Q: What does HSE06 (relaxed in HSE06) give for interstitial O in amorphous In-Ga oxide (In:Ga = 1:5) (at a site where it rests at charge 0 as a peroxide ion, with O bonded to Ga at 1.94 Å, Ga at 1.95 Å, and O bonded to Ga at 1.94 Å, Fermi level at the conduction band minimum, against ½O2) (remark: a learned potential made the glass; not checked against measurements, and a related check on crystals missed; one site in one model; includes a lasting rearrangement of the glass)?
A: The formation energy (charge -2) is -1.41 eV.

Q: What does CCSD(T)//ωB97X-D3(BJ) give for the gas-phase dissociative electron attachment e⁻ + SiF(NH2)2 → Si(NH2)2 + F⁻ (remark: not checked against measurements)?
A: The thermochemical threshold energy at 0 K is 1.19 eV.

Task: estimate the RPBE result for nitrogen interstitial impurity at the Σ75 asymmetric boundary in bcc molybdenum ((3 -4 0)/(2 -11 10), 52.2° misorientation) (site 3 of 147, sorted from most to least stable with an ML potential, 0.67 solute atoms nm⁻²) (remark: not checked against measurements).
Answer: segregation energy from its most stable site in bulk Mo (negative if bound) -1.80 eV

Task: estimate the PBE0-D3(BJ)//ωB97X-D3(BJ) result for gaseous PhCN (name: benzonitrile).
Answer: vertical ionization energy 9.65 eV and adiabatic ionization energy 9.47 eV

Task: estimate the HSE06 ΔSCF on r2SCAN+rVV10 geometries result for an F atom (bonded to Si of the surface; one of 2 alike) of reacted ClF3 (split into CH3Cl (with CH3 from the slab, with no bond to the surface), CH3F (with CH3 from the slab, with no bond to the surface) and 2 × F (on Si)) on α-cristobalite SiO2(101) with OSiMe3 and OH coverages of 2.4 and 2.4 nm⁻² (at a coverage of 0.61/nm²) (remark: its lab check passed, but had no case like this; one of several forms of this termination; other products may be lower).
Answer: core-level F 1s binding energy (from the vacuum level of the adsorbate-free surface, calibrated to one measured line) 690.89 eV

Task: estimate the LC-ωPBE-D3(BJ)/SMD//B3LYP-D4 result for the aqueous cleavage of the Ge-H bond of GeH(GeH3)2-H (a cluster model of germanium) by water (helped by NH3) (3 additional explicit water molecules, 1 M etchant, direct pathway without adduct formation) (remark: this method missed its lab check; the change with temperature is unreliable; ωB97M-V's barriers for Ge and SiGe are far above those from measured etch rates).
Answer: log10 of the Eyring rate per bond in s⁻¹ (80 °C, 1 mol/L of etchant) -10.3

Task: estimate the harmonic transition-state theory on RPBE//rev-vdW-DF2 result for the reaction HI* → H* + I* on Si-terminated HfSi(210) (axes b < c < a) (remark: the saddle is mainly another motion than the bond's breaking).
Answer: log10 of the forward rate constant in s⁻¹ (200 °C) 12.1, log10 of the forward rate constant in s⁻¹ (300 °C) 12.3, log10 of the forward rate constant in s⁻¹ (400 °C) 12.4, log10 of the backward rate constant in s⁻¹ (300 °C, per site at unit coverages) 1.8 and log10 of the reaction probability per collision from the gas (300 °C) -0.7

Task: estimate the PBEsol on HSE06 geometries result for a carbon–silicon divacancy (V_C–V_Si) in 4H-CSi (4H polytype, charge -1, spin 1/2, on the quasi-cubic site of C and the quasi-cubic site of Si, about Cs symmetry, nucleus: C with 3 Si at 1.78 to 1.81 Å, 3.31 Å from the atom with the most spin, mean of 2 alike) (remark: a mean over unlike nuclei or directions).
Answer: isotropic ¹³C hyperfine coupling a 24.1 MHz, axial ¹³C hyperfine coupling b (A∥ = a + 2b) 10.6 MHz and net spin on the atom (in its Voronoi cell) 0.122 electrons

Task: estimate the RPBE//rev-vdW-DF2 result for the reaction Me-amd* → CH3CNCH3* + CH3N* on Al/Sc-terminated Al3Sc(111) (Me-amd: N,N'-dimethylacetamidinate) (remark: not checked against measurements).
Answer: reaction energy (each species adsorbed separately) -1.03 eV

Task: estimate the rev-vdW-DF2 result for the splitting of surface-bound HCl into adsorbed chlorine and hydrogen atoms on Al/Ni-terminated NiAl(110) (remark: this method missed its lab check).
Answer: activation barrier from the adsorbed reactant 0.15 eV and energy of the transition state relative to the gas-phase reactant -0.08 eV

Q: What does HSE06 (relaxed in HSE06) give for F_i in a-Ga-Zn-O (Ga:Zn = 2:1) (site where it relaxes to a fluoride ion in the -1 charge state, F coordinated to Ga (1.96 Å) and Zn (1.99 Å), Fermi level at the CBM, relative to ½F2) (remark: a learned potential made the glass; not checked against measurements; one site in one model)?
A: The formation energy (charge -1) is -3.37 eV.

Q: What does optB88-vdW//r2SCAN+rVV10 give for the reaction O-H* + Hf(NMe2)4 → O-Hf(NMe2)3* + HNMe2 (Hf(NMe2)4 = tetrakis(dimethylamido)hafnium) at a full inhibitor layer of trichloro(propyl)silane (bound by Si(nPr)Cl3 + H* → SiC3H7Cl2* + HCl; 2.5 per nm²) on non-crystalline HfO2 with 6.7 surface OH groups per square nanometer (1.19 nm² supercell) (remark: not checked against measurements; a surface atom is drawn up, over an unknown barrier; one patch of a glass that a learned potential made; other bonds change too)?
A: The reaction energy (from the separated reactants to the adsorbed products) is -0.86 eV.

Q: What does ωB97M-V//ωB97X-D3(BJ) give for the gas-phase dissociation SiEtCl3⁻ → SiEtCl2⁻ + Cl (remark: not checked against measurements)?
A: The dissociation energy at 0 K is 2.83 eV.

Task: estimate the B2GP-PLYP-D3(BJ)//ωB97X-D3(BJ) result for gaseous LuCl3 (name: lutetium trichloride) (remark: not checked against measurements).
Answer: vertical ionization energy 11.39 eV, adiabatic ionization energy 10.75 eV, vertical electron affinity 1.39 eV, adiabatic electron affinity 1.55 eV and anion vertical detachment energy 1.73 eV

Q: What does HSE06 at r2SCAN's lattice give for C on O's site next to Sr on Hf's site in HfZrO4 [Pc] (polar orthorhombic phase, Hf and Zr in alternate (001) planes, charge +4, at a 3-fold site of O, C1 symmetry, local vibrational mode: the highest of 5, mainly a stretch of O-C) (remark: its lab check passed, but had no case like this; the structure changed as it relaxed)?
A: The harmonic wavenumber is 1587 cm-1.

Task: estimate the DFT-r2SCAN result for Ru on Al's site at the top of the slip by [001] on (110) in RuAl [Pm-3m] (remark: this method probably overstates the magnetism).
Answer: magnetic moment of Ru (on the site nearest the fault plane) 1.27 μB and magnetic moment of Ru (far from the fault) 1.42 μB

Q: What does r2SCAN+rVV10 give for an anti-aligned SnS2-on-GaSe bilayer in the AbbA BaC registry (stacking listed bottom to top, anions in uppercase, layers strained to a common in-plane lattice constant) (remark: not checked against measurements)?
A: The valence band maximum relative to the vacuum above (at 0.24 of the way from Γ to K) is -6.122 eV, the share of the valence band maximum on layer 1 from the bottom is 93 %, the share of the valence band maximum on layer 2 from the bottom is 7 %, the conduction band minimum relative to the vacuum above (at M) is -5.274 eV, the share of the conduction band minimum on layer 1 from the bottom is 2 % and the share of the conduction band minimum on layer 2 from the bottom is 98 %.

Task: estimate the optB88-vdW//rev-vdW-DF2 result for hydrogen loss from adsorbed CH2N (CH2N* → HCN* + H*) on the Si/Ti-terminated C54-TiSi2(131) slab with bulk axes a < b < c (remark: the same calculation in rev-vdW-DF2 missed its lab check).
Answer: activation barrier from the adsorbed reactant 1.20 eV

Task: estimate the r2SCAN with half a core hole result for an O atom (neighbours Ga at 1.95 Å (which has 5 O), Zn at 1.98 Å (4 O), Zn at 2.10 Å (5 O), In at 2.37 Å (6 O)) in amorphous InGaZnO4 quenched at 270 K/ps (quenched sample no. 4, free of defects, convolved with a 1 eV broadening function, energies calibrated on the observed peak of ZnO) (remark: not checked against measurements; a learned potential made the glass).
Answer: peak cross-section of the O K-edge absorption (1st of 3 peaks) 1.26 Mb, peak cross-section of the O K-edge absorption (2nd of 3 peaks) 1.04 Mb and peak cross-section of the O K-edge absorption (3rd of 3 peaks) 0.81 Mb

Q: What does r2SCAN+rVV10 give for the reaction Cl* + H* → HCl(g) (recombinative desorption) at neighbouring atoms of two dimers in one row (Si-Cl and Si-H) on otherwise clean Si0.25Ge0.75(001)(2×1) of an unrelaxed epilayer lattice-locked to silicon, −3.0% biaxial strain (2.36 nm² surface cell) (remark: a state with two lone dangling bonds may have a lower, spin-polarized form; one random arrangement of the alloy)?
A: The zero-point correction to the reaction energy (to the separated products) is -0.08 eV.

Q: What does r2SCAN+rVV10//rev-vdW-DF2 give for the reaction CCHCHCHCHC* + O* → CCHCHCCHC* + OH* on Ru(0001) (remark: not checked against measurements)?
A: The reaction energy (each species adsorbed separately) is 0.51 eV.

Q: What does DFT-r2SCAN give for an O atom (bonded to 3 In and 1 Ga at 1.98 to 2.43 Å) in amorphous In-Ga-Zn oxide (In:Ga:Zn = 4:1:1) (defect-free, quenched sample 3) (remark: such values missed their lab check; a learned potential made the glass; the sign means little, as η is near 1)?
A: The quadrupole coupling C_Q of ¹⁷O is -1.47 MHz and the field-gradient asymmetry η is 0.92.

Q: What does rev-vdW-DF2//r2SCAN+rVV10 give for the reaction SnH3* + H* → SnH2* + H2(g) (elimination from an adsorbed fragment; the group's H leaves with the other site's H) at the two atoms of one dimer (Ge-SnH3 and Ge-H) on (2×1)-reconstructed Si(001) slab with the remaining surface sites capped by H atoms (2.36 nm² supercell) (remark: not checked against measurements)?
A: The reaction energy (to the separated products, at the best site found) is 0.73 eV.

Q: What does DFT-PBEsol give for Ga-substituted wurtzite AlN (16.7% cation-site substitution) (unstressed, disorder represented by a single Al40Ga8N48 quasirandom cell)?
A: The lattice constant a is 3.123 Å and the lattice constant c is 5.024 Å.